First-principles data

Zn6Cu4PdNi (I4/mmm)
functional: HSE
remark: doubtful: it includes the strain energy of another functional's geometry
ΔE_mix vs. P4/mmm NiCu2Zn3 and P4/mmm PdCu2Zn3: 6.908 meV atom⁻¹